{"compound": "Zn3Au2IrZr3", "space_group": "P-62m", "method": "PBEsol", "K_0 [GPa]": 147}
{"compound": "ZnCd4SeTe4", "space_group": "I-4m2", "method": "PET-MAD-S 1.6 (machine-learned potential)", "K_0 [GPa]": 41}